## MnFe2Si (Fm-3m), As substituting for Fe, 1 in 16
HSE06 results
density of states within about 0.4 eV of the Fermi level: 0.332 states/eV per atom
spin polarisation near the Fermi level: -6.24 %
net spin moment of the cell: 59.48 μB
largest spin moment on one atom: 3.421 μB

## VTe2 (P-6m2, No. 187), neutral Te vacancy (site 1 of 4), 36-atom cell
r²SCAN+D3(BJ) results
density of states within about 0.4 eV of the Fermi level: 0.376 states/eV per atom
spin polarisation near the Fermi level: 62.03 %
net spin moment of the cell: 14.44 μB
largest spin moment on one atom: 1.972 μB

## VIrO5 (C2/c, No. 15), neutral O vacancy (site 2 of 3), 28-atom cell
HSE06 results
density of states within about 0.4 eV of the Fermi level: 0.158 states/eV per atom

## Cs2ZnF5 (P4/mmm, No. 123)
HISS results
remark: doubtful: the average over energy may be far from the value at the Fermi level itself, and can even change the other way
density of states within about 0.4 eV of the Fermi level: 0.379 states/eV per atom